{"compound": "As3 K1 O6 Sn1", "space_group": "R3, #146", "method": "DFT (r2SCAN)", "heat of formation [eV/atom]": -1.41}
{"compound": "Li1 Lu1 Pd2", "space_group": "Fm-3m, #225", "method": "DFT (PBEsol)", "heat of formation [eV/atom]": -0.68}
{"compound": "Al1 Ba1 Be1 I7", "space_group": "P1, #1", "method": "r2SCAN+rVV10", "heat of formation [eV/atom]": -1.09}
{"compound": "P2 V1", "space_group": "C2/m, #12", "method": "DFT (r2SCAN)", "heat of formation [eV/atom]": -0.66}